According to HSE06 on r2SCAN+rVV10 geometries, orthorhombic Pca2₁ Hf₀.₅Zr₀.₅O₂ (film constrained in plane to the (001) net of the polar phase, biaxially strained by -1%, own lowest-energy orientation, alloy modeled by one Hf₁₆Zr₁₆O₆₄ SQS) (remark: not checked against measurements) has a relative energy with respect to the ferroelectric Pca2_1 film of 0.0 meV per formula unit.
At the HSE06 on r2SCAN+rVV10 geometries level, Pca2₁ Hf₀.₅Zr₀.₅O₂ with 6.25% Ce on the cation sites (film constrained in plane to the (001) net of the polar phase, biaxially strained by -2%, own lowest-energy orientation, alloy modeled by one Hf₁₅Zr₁₅Ce₂O₆₄ SQS) (remark: not checked against measurements) shows a relative energy with respect to the ferroelectric Pca2_1 film of -26.3 meV per formula unit.
At the DFT (PBEsol) level, P21/c HfO₂ with 6.25% of the cations replaced by Si (film constrained in plane to the (001) net of the polar phase, biaxially strained by -1%, own lowest-energy orientation, alloy modeled by one Hf₃₀Si₂O₆₄ SQS) (remark: not checked against measurements; the monoclinic phase is strongly distorted) shows a relative energy with respect to the ferroelectric Pca2_1 film of -29.1 meV per formula unit.
According to HSE06 on r2SCAN+rVV10 geometries, Ti:HfO₂ in the non-polar Pbcn phase, 6.25% Ti on cation sites (film constrained in plane to the (111) net of the polar phase, biaxially strained by +1%, own lowest-energy orientation, alloy modeled by one Hf₃₀Ti₂O₆₄ SQS) (remark: not checked against measurements) has a relative energy with respect to the ferroelectric Pca2_1 film of 11.0 meV per formula unit.